Calculated properties

compound, symmetry, method, V_zz at the N nucleus [×10²¹ V/m²], (V_xx − V_yy)/V_zz at the N site, magnitude of e²qQ/h at the N site [MHz], highest nuclear quadrupole resonance frequency of nitrogen [MHz]
C20H19N, "P-1, no. 2", r2SCAN+rVV10, -9.64, 0.23, 4.77, 3.85